DFT results

Crystal; Symmetry; Theory; Maximum local spin moment [μ_B]
F6 Ho1 K1 Na1 Rb1; P4/nmm; B3LYP; 3.916
Te2 Ti1; Pa-3; HSE03; 1.446